DFT results

## defect complex V_O + 2 H near the heterointerface of an amorphous HfO₂ film on amorphous SiO₂, 5.5 Å into the amorphous HfO2 from interface 1
r²SCAN results
remark: one site in one model; a lower structure may be missing; not checked against measurements
Eb (positive = bound) vs. 2 isolated interstitial H atoms 3.8 Å into a-HfO₂, EF at midgap of a-HfO₂: 0.00 eV